[DFT (r2SCAN)] Mo2Be6C5 [R-3m, No. 166]: bulk modulus = 261 GPa
[DFT (r2SCAN)] Tb6CrSbTe [P-6, No. 174]: bulk modulus = 57 GPa
[DFT (r2SCAN)] Ti24W32C39 [R-3m]: bulk modulus = 302 GPa
[DFT (r2SCAN)] Ni2Pd4CuAu [P4/mmm, No. 123]: bulk modulus = 177 GPa
[DFT (r2SCAN)] rhodium monoboride [P63/mmc, No. 194]: bulk modulus = 295 GPa
[DFT (r2SCAN)] Fe8Al [R-3, No. 148]: bulk modulus = 164 GPa
[r²SCAN+U] YCuCdAs2 [P3m1, No. 156]: bulk modulus = 60 GPa
[r²SCAN+U] MgHgNi2O4 [P-3m1, No. 164]: bulk modulus = 159 GPa